DFT results

With HSE06, we obtain for Cu2InGaS4 (I-4) an energy of formation of -0.68 eV/atom. With r2SCAN+rVV10, we obtain for trigonal Ca2Cl2Se (P-3m1) an energy of formation of -2.60 eV/atom.